DFT-r2SCAN predicts that the Si_Mo–Cl_Mo defect pair in molybdenum in No. 229 (108-site cell, d = 3.58 Å (sites 3.15 Å apart), no host neighbours in common) (remark: this method missed its lab check on indium's pairs in Cu and Ag; may not be converged with the k-mesh) has a binding energy (positive if they attract) of -0.069 eV.

DFT-r2SCAN predicts that the N-N pair (interstitial N) in Co in Fm-3m (108-site supercell, 4.96 Å apart, sharing no host neighbours, each N beside 6 Co) (remark: not checked against measurements; r2SCAN overstates cobalt's moment) has a binding energy (positive if they attract) of 0.040 eV.

HSE06+rVV10 on r2SCAN+rVV10 geometries predicts that one rhenium atom on free-standing monolayer 1H-WS2 with a vacancy of one tungsten and three of its sulfur neighbours (cut from the upper face) (remark: the same calculation in r2SCAN+rVV10 missed its lab check) has a binding energy (at its deepest site, against the free atom, positive if bound) of 8.44 eV and an energy relative to an adatom on the pristine sheet (at its deepest site) of -7.61 eV.

RPBE on rescaled r2SCAN geometries gives a pair of substitutional manganese (replacing ruthenium) and interstitial hydrogen atoms in ruthenium in No. 194 (supercell of 96 sites, pair distance 1.91 Å, 4 shared host neighbours, H with 5 neighbouring Ru) (remark: not checked against measurements; the functionals find different magnetic states) a binding energy (positive if they attract) of 0.092 eV.